Calculated properties

Calculations on a 2D sheet of 1T-hafnium ditelluride (space group P-3m1, no. 164) (1 layer) with DFT (LDA) (remark: doubtful) yield a work function of 4.99 eV.